Calculated properties

We ran PBEsol on V6SnPb [No. 200] (remark: without LO-TO splitting) and found that its highest optical phonon frequency at Γ is 258 1/cm.